Task: estimate the r2SCAN meta-GGA result for Sc2GaN3 (space group I4/mmm) (-3.6% uniaxial strain along [001]).
Answer: energy relative to the unstrained cell 14.80 meV/atom and uniaxial stress, positive in tension -12.49 GPa

Task: estimate the DFT (PBEsol) result for CdZnW2O8 (space group P2) (+1.5% biaxial strain in the (100) plane).
Answer: energy relative to the unstrained cell 3.099 meV/atom and mean in-plane stress, positive in tension 2.998 GPa

Q: What does r2SCAN meta-GGA give for rhombohedral LaY4N5 (space group R-3m) (-1% equibiaxial strain in (0001))?
A: The energy relative to the unstrained cell is 3.383 meV/atom and the mean in-plane stress, positive in tension is -3.567 GPa.

Q: What does DFT (PBEsol) give for pyrochlore La2Zr2O7 (uniaxial strain ∥ [111]: -0.5%)?
A: The energy relative to the unstrained cell is 0.302 meV/atom and the uniaxial stress, positive in tension is -1.185 GPa.

Task: estimate the DFT (PBE) result for RuRh (space group R-3m) (-1.5% biaxial strain in the (11-20) plane) (remark: doubtful).
Answer: energy relative to the unstrained cell 12.82 meV/atom

Q: What does MACE-MPA-0+D3(BJ) (machine-learned potential) give for orthorhombic ordered W0.25Mo0.75S2 (space group Imm2) (-1.2% equibiaxial strain in (010))?
A: The energy relative to the unstrained cell is 5.967 meV/atom and the mean in-plane stress, positive in tension is -4.594 GPa.

Q: What does DFT (PBEsol) give for rhombohedral In7P5As2 (space group R3m) (under uniaxial strain of +2.4% in the [0001] direction, other dimensions fixed)?
A: The energy relative to the unstrained cell is 5.301 meV/atom and the uniaxial stress, positive in tension is 2.704 GPa.

Task: estimate the PET-OMat-S+D3(BJ) (machine-learned potential) result for In2Ga2P3As (space group R3m) (-1.5% biaxial strain in the (0001) plane).
Answer: energy relative to the unstrained cell 4.873 meV/atom and mean in-plane stress, positive in tension -2.194 GPa

Q: What does GFN1-xTB (tight binding) give for rocksalt InAs (uniaxial strain ∥ [110]: -1.6%)?
A: The energy relative to the unstrained cell is -0.374 meV/atom and the uniaxial stress, positive in tension is 0.187 GPa.

Q: What does MACE-MPA-0 (machine-learned potential) give for orthorhombic HfZr2Ni3Al3 (space group Amm2) (+1.5% equibiaxial strain in (001))?
A: The energy relative to the unstrained cell is 4.512 meV/atom and the mean in-plane stress, positive in tension is 2.949 GPa.

Q: What does PET-MAD-S 1.6 (machine-learned potential) give for rhombohedral ordered In0.125Ga0.5Al0.375Sb (space group R3m) (+2.4% equibiaxial strain in (10-10))?
A: The energy relative to the unstrained cell is 10.26 meV/atom and the mean in-plane stress, positive in tension is 2.214 GPa.

Q: What does PET-OMAD-S (machine-learned potential) give for cubic NiSi2 (space group Fm-3m) (under uniaxial strain of -3% in the [001] direction, other dimensions fixed)?
A: The energy relative to the unstrained cell is 8.530 meV/atom and the uniaxial stress, positive in tension is -7.170 GPa.

Q: What does PET-OMAD-S (machine-learned potential) give for a 2D sheet of MgSn2O3 (uniaxial Δa/a_0 = +1%, with a the shortest lattice vector)?
A: The energy relative to the unstrained cell is 0.878 meV/atom and the uniaxial stress, positive in tension is 0.753 N/m.

Task: estimate the DFT (PBE) result for β-Ge3N4 (+1.5% equibiaxial strain in (0001)) (remark: doubtful: it includes the strain energy of another functional's geometry).
Answer: energy relative to the unstrained cell -7.401 meV/atom

Q: What does AM05 give for rhombohedral ordered Cd0.5Zn0.5S (space group R3m) (-3% equibiaxial strain in (0001))?
A: The energy relative to the unstrained cell is 15.14 meV/atom and the mean in-plane stress, positive in tension is -3.673 GPa.

Q: What does CHGNet 0.3.0 (machine-learned potential) give for corundum V2O3 (space group R-3c) (+4.5% shear strain between [0001] and [1-100]) (remark: doubtful: it relaxed to a cell whose proportions differ from the given one's by over 8%)?
A: The energy relative to the unstrained cell is 1.408 meV/atom and the shear stress is 1.006 GPa.

Task: estimate the DFT-LDA result for orthorhombic InPO4 (space group Pnma) (uniaxial strain ∥ [010]: -2.4%).
Answer: energy relative to the unstrained cell 3.038 meV/atom and uniaxial stress, positive in tension -3.313 GPa

Task: estimate the DFT (PBEsol) result for rhombohedral HgZn2O3 (space group R3) (+2.4% equibiaxial strain in (0001)).
Answer: energy relative to the unstrained cell 6.034 meV/atom and mean in-plane stress, positive in tension 3.100 GPa

Task: estimate the DFT-LDA result for tetragonal ordered InP0.5Sb0.5 (space group P-4m2) (shear strain of +1.2% between the [100] and [001] directions).
Answer: energy relative to the unstrained cell 0.432 meV/atom and shear stress 0.397 GPa

Q: What does PBE+D3(BJ) give for CdCl2 (space group R-3m) (-1% biaxial strain in the (0001) plane)?
A: The energy relative to the unstrained cell is 1.292 meV/atom and the mean in-plane stress, positive in tension is -0.664 GPa.

Task: estimate the DFT (PBEsol) result for trigonal PbSi5C6 (space group P3m1) (biaxially strained by +1.6% in the (10-10) plane, cell otherwise fixed).
Answer: energy relative to the unstrained cell 8.410 meV/atom and mean in-plane stress, positive in tension 7.422 GPa

Q: What does DFT (PBEsol) give for monoclinic ScCu2InO4 (space group C2/m) (-1.5% equibiaxial strain in (010))?
A: The energy relative to the unstrained cell is 6.067 meV/atom and the mean in-plane stress, positive in tension is -4.606 GPa.

Task: estimate the DFT (PBE) result for monoclinic ordered ZnSe0.75Te0.25 (space group Cm) (uniaxial strain ∥ [010]: +3%).
Answer: energy relative to the unstrained cell 4.469 meV/atom and uniaxial stress, positive in tension 1.947 GPa

Q: What does SevenNet-l3i5 (machine-learned potential) give for Si3CGe2 (space group Imm2) (+3% biaxial strain in the (001) plane) (remark: doubtful: it relaxed to a cell whose proportions differ from the given one's by over 8%)?
A: The energy relative to the unstrained cell is 11.12 meV/atom and the mean in-plane stress, positive in tension is 3.303 GPa.